Calculated properties

When HfZrNbNiSi4 [Pm] (1 + 1 superlattice) is calculated with GGA-PBE, the average bond length from Hf to its 8 closest atoms is 2.828 angstrom and the average bond length from Zr to its 8 closest atoms is 2.800 angstrom.